WMo2VTe8 (P1), neutral tellurium-on-molybdenum antisite defect (Te_Mo) (site 2 of 2), 24-atom cell, from the pure elements / rVV10 (remark: doubtful: it relaxed to a cell whose proportions differ from the given one's by over 8%) / energy of formation 2.37 eV
Sb2S2Te (R-3m), freestanding sheet, 2 layers / r2SCAN+D4 / cleaving energy 0.26 J/m2
RuB (P-6m2), (11-20) surface, 5.7 Å film / r2SCAN meta-GGA / surface energy 3.16 J/m2
ZrTiN2 (I41/amd), (001) surface, 8.8 Å film / PET-OMAD-S (machine-learned potential) / surface energy 1.37 J/m2
CaGa4O7 (C2/c) / r2SCAN+D3(BJ) / E_f -2.33 eV/atom
MnBr2 (P6_3mc) / PBEsol+SOC / magnetic moment 1.67 μ_B/atom
Nb2Rh3Zn(110) (P4/mmm), 6.1 Å film / HISS / work function Φ 4.60 eV
CoPtSe4 (P2/m), freestanding sheet, 2 layers / optPBE-vdW / work function Φ 5.66 eV